Computed values

[r2SCAN meta-GGA] BeCd3Se4 (space group R3m): enthalpy of formation = -0.7 eV atom⁻¹
[r²SCAN+rVV10] monoclinic intermetallic La4RuIrAg2 (space group No. 6) (remark: doubtful: it includes the strain energy of another functional's geometry): enthalpy of formation = -0.4 eV atom⁻¹
[r²SCANh] tetragonal lead hafnium oxide (Pb2HfO4) (space group No. 135), lattice fixed to that of Sn2HfO4: theoretical lowest direct band-gap energy E_dir = 3.219 eV
[HSE06 hybrid DFT] monoclinic MgCd2Se2Te (space group No. 8): theoretical energy band gap = 1.9 eV
[r2SCAN meta-GGA] tetragonal PbMgSSe (space group No. 115): volume = 31 Å3/atom
[HSE06 hybrid DFT] orthorhombic indium gallium aluminum arsenide (InGaAl3As5) (space group No. 44), lattice fixed to that of InGaAl3P5: theoretical lowest direct band-gap energy E_dir = 1.894 eV
[r2SCAN meta-GGA] trigonal Nb4CSb2P (space group No. 164), lattice fixed to that of Zr4CSb2P: D(E) averaged from about 0.2 eV below to about 0.2 eV above E_F = 0.498 states/eV per atom
[rVV10] triclinic SbP3O4F4 (space group No. 1): theoretical energy band gap = 3.3 eV
[r2SCAN meta-GGA] rhombohedral magnesium tin selenide (MgSn4Se5) (space group No. 166), -1% isotropic strain within the (0001) plane: volume = 26 Å3/atom
[HSE06 hybrid DFT] Mg2SiGeSe6 (space group R3): volume = 22 Å3/atom
[DFT-LDA] rhombohedral sodium lithium arsenide (NaLi2As) (space group No. 160): electron band mass = 0.11 m₀
[SevenNet-l3i5 (machine-learned potential)] trigonal yttrium aluminum silicide (YAlSi2) (space group No. 164): G_VRH = 19.09 GPa, Young's modulus (Voigt–Reuss–Hill average) = 53.09 GPa, elastic constant C11 = 109.7 GPa, elastic constant C12 = 81.62 GPa, elastic constant C13 = 63.73 GPa, elastic constant C33 = 96.24 GPa
[rev-vdW-DF2] ScRhTe (space group F-43m), +0.75% biaxial strain in the (001) plane: lowest ω_opt(Γ) (< 0 if imaginary) = 167.2 cm⁻¹
[EAM (force field)] orthorhombic intermetallic TiTa2W3 (space group No. 38) (remark: without LO-TO splitting): top zone-centre optical mode = 275 cm⁻¹
[DFT (PBEsol)] rhombohedral cesium iridium oxide (CsIrO2) (space group No. 166): lowest ω_opt(Γ) (< 0 if imaginary) = 72.50 cm⁻¹, direction-averaged optical dielectric constant = 7.673, direction-averaged n(0) = 2.770, refractive index difference n_e − n_o = -0.501
[DFT (PBEsol)] tetragonal intermetallic CoAuSn4 (space group No. 123): D(E) averaged from about 0.2 eV below to about 0.2 eV above E_F = 0.497 states/eV per atom, G_VRH = 24.44 GPa, Young's modulus (Voigt–Reuss–Hill average) = 67.18 GPa, elastic constant C11 = 120.7 GPa, elastic constant C12 = 74.27 GPa, elastic constant C13 = 70.57 GPa
[rev-vdW-DF2] hexagonal scandium gallium carbide (Sc2GaC) (space group No. 194): volume = 17 Å3/atom
[GFN1-xTB (tight binding)] orthorhombic SiGe (space group No. 51): volume = 23 Å3/atom
[r2SCAN meta-GGA] orthorhombic Sr2TaNO3 (space group No. 63), -3.6% isotropic strain within the (010) plane (remark: without LO-TO splitting): top zone-centre optical mode = 1023 cm⁻¹
[PET-OMat-S (machine-learned potential)] monoclinic La2Zn2AsP (space group No. 12): incompressibility = 72 GPa
[HSE06 hybrid DFT] rhombohedral CdPbSSe (space group No. 160): theoretical energy band gap = 1.6 eV
[HSE06 hybrid DFT] triclinic CsAlC2S3O3 (space group No. 1): highest Γ-point phonon frequency of the simulation cell = 1491 cm⁻¹
[DFT (PBEsol)] Si3GeO8 (space group P2): theoretical energy band gap = 4.2 eV
[HSE06 hybrid DFT] Ba2CaSe3 (space group P-3m1): theoretical energy band gap = 2.8 eV